CH3-terminated α-cristobalite SiO2(101) (4.9 Si-CH3/nm²), surface C atom (bonded to 3 H, and to Cl of the adsorbate; 1.5 Å above the adsorbate-free surface's top heavy atom) beside reacted Cl2 (split into CH3Cl (with CH3 from the slab, with no bond to the surface) and Cl (on Si)), surface concentration Γ = 0.61 nm⁻²; r2SCAN on r2SCAN+rVV10 geometries (remark: other products may be lower); ground-state QTAIM charge of C: 0.08 e; q_Bader(C) with the core hole (hole charge included): -0.91 e